DFT results

Q: What does r2SCAN+rVV10 give for a free-standing (010) film of 6 cation layers cut from polar orthorhombic (Pca21) Hf0.5Zr0.5O2 (polar axis c, Hf and Zr in alternate planes, 1×2 cell, bare) (remark: not checked against measurements; it may have no barrier to the lower form; only metastable)?
A: The mean bond length in cation layer 1 (counted from the face with the higher vacuum level) is 2.056 Å, the mean bond length in cation layer 2 (counted from the face with the higher vacuum level) is 2.135 Å, the mean bond length in cation layer 3 (counted from the face with the higher vacuum level) is 2.152 Å, the mean bond length in cation layer 4 (counted from the face with the higher vacuum level) is 2.141 Å, the mean bond length in cation layer 5 (counted from the face with the higher vacuum level) is 2.134 Å and the mean bond length in cation layer 6 (counted from the face with the higher vacuum level) is 2.080 Å.

Q: What does DFT (r2SCAN) give for an In atom (neighbours O at 2.11, 2.12, 2.17, 2.27 and 2.30 Å; H at 1.98 Å; nearest metal In at 3.18 Å; 1.97 Å from the defect) at an O vacancy holding one H (charge +1; as H on metal; the missing O was bonded to 3 In; nearest metals In at 2.0 Å, In at 2.1 Å, In at 2.4 Å, Ga at 3.1 Å and Zn at 3.3 Å) in amorphous 2:3:1 indium-gallium-zinc oxide (remark: such values missed their lab check, which had only other elements; a learned potential made the glass)?
A: The quadrupole coupling C_Q of ¹¹⁵In is -208 MHz and the field-gradient asymmetry η is 0.68.

Q: What does DFT (r2SCAN) give for c-SrTiO₃:F (Pm-3m) with F_O on 4.17% of O sites, 2.1×10²¹ cm⁻³ (periodic charge-neutral doping, pristine r2SCAN lattice constants) (remark: not checked against measurements; forms that distort the whole host were lower)?
A: The mean linear lattice strain if the cell were freed is 0.190 %, the linear lattice strain per dopant density is 0.91 Å³ and the calculated change in the band gap from the dopants' lattice strain alone is -0.013 eV.

Task: estimate the HSE06-D3(BJ)//r2SCAN+rVV10 with a ωB97M-V cluster correction result for the reaction Si(SiH3)4(g) → Si(SiH3)3* + SiH3* (dissociative adsorption) at the two atoms of one dimer (bare Si and bare Si) on otherwise H-terminated Si(001)-(2×1) (calculated in a cell of 2.36 square nanometers) (remark: not checked against measurements).
Answer: adsorption energy before reaction (negative if bound) -0.79 eV and reaction energy (from the separated reactants to the product) -3.12 eV

Task: estimate the TASK result for near-interfacial H_i defect in an a-La₂O₃/a-SiO₂ stack (on the a-La₂O₃ side, 4.0 Å from interface 1, bonds: 1 O at charge +2, 2 La at charge -1) (remark: one site in one model; its depth differs with its charge; the same calculation in HSE06 missed its lab check).
Answer: transition level above valence band of amorphous La2O3 (+1/-1) 2.65 eV

Q: What does HISS give for a Ge vacancy near the interface of pseudomorphic Ge on Si(001) (2.2 Å into the Ge from interface 1, at a site bonded to 4 Ge, Fermi level at the VBM of Ge, against Ge) (remark: one site in one model; not checked against measurements)?
A: The formation energy (charge 0) is 2.65 eV, the formation energy (charge -1) is 2.83 eV and the formation energy (charge -2) is 3.35 eV.

Q: What does r2SCAN+rVV10 give for initially bare GaN(10-10), after replacing 1.0 N per nm² by 3 Br each (0.99 nm² cell)?
A: The highest occupied level of the slab's upper half (relative to vacuum) is -6.89 eV and the lowest unoccupied level of the slab's upper half (relative to vacuum) is -4.88 eV.

Task: estimate the DFT (r2SCAN) result for a complex of the H interstitial and Ga-site Be (Hᵢ–Be_{Ga}) in cubic gallium antimonide (charge 0, C3v symmetry, local vibrational mode: the highest of 4, mainly a stretch of Sb-H).
Answer: share of the mode's kinetic energy (on the defect's H) 0.99 and angle of the motion from a ⟨111⟩ direction (for the defect's H) 0 degrees

Q: What does DFT-PBEsol give for polar o-ZrO₂ co-doped on the cation sublattice with La (6.25%) and Ta (6.25%) ((001) film, in-plane biaxial strain -2%, a single quasi-random Zr₂₈La₂Ta₂O₆₄ configuration, best (lowest) unconstrained path found for reversing P in 32 f.u.) (remark: not checked against measurements)?
A: The switching barrier is 15.7 meV per formula unit.

Q: What does HSE06 on r2SCAN+rVV10 geometries give for polar orthorhombic (Pca21) Hf0.5Zr0.5O2 with Y on 6.25% of the cation sites and Ta on 6.25% of the cation sites ((001) film at -2% biaxial strain, one quasi-random Hf14Zr14Y2Ta2O64 cell, uniform polarization reversal through the tetragonal structure)?
A: The calculated band gap (at the transition state) is 5.43 eV.

Q: What does ωB97M-V/SMD//B3LYP-D4 give for the breaking of the Hf-O bond in a cluster model of HfO₂, Hf(OH)₃-OHf(OH)₃, on reaction with HF in the aqueous phase (without additional explicit water molecules, etchant 1 mol L⁻¹, route in which the metal binds the incoming group first) (remark: this method missed its lab check; the metal has fewer neighbors than in many solids, so may react far more easily than its film; the metal may hold too few waters; ωB97M-V's barriers on metals are below measured ones; forms with a further bridge, which can be much lower, were left out)?
A: The gas-phase electronic part of the Gibbs energy barrier at 25 °C is 50.0 kJ/mol, the continuum solvation part of the Gibbs energy barrier at 25 °C is 25.6 kJ/mol, the zero-point part of the Gibbs energy barrier at 25 °C is -11.1 kJ/mol, the thermal enthalpy part of the Gibbs energy barrier at 25 °C is -2.9 kJ/mol and the entropic (-TΔS) part of the Gibbs energy barrier at 25 °C is 6.7 kJ/mol.

Task: estimate the PBEsol ΔSCF on HSE06 geometries result for an O atom (bonded to 4 Hf at 2.17 to 2.24 Å; 3.1 Å from the defect's centre; 2.6 Å into the monoclinic HfO2 from the interface) at an O vacancy (charge -1; spin moment 1 μB; 0.8 Å into the monoclinic HfO2 from the interface) in a stack of monoclinic HfO2(001) on amorphous SiO2 (remark: atoms' shifts narrowly missed their lab check; one small model of the interface).
Answer: initial-state part of the O 1s shift (relative to the mean line inside the monoclinic HfO2 without the defect) -0.24 eV and final-state (screening) part of the O 1s shift (relative to the mean line inside the monoclinic HfO2 without the defect) 0.00 eV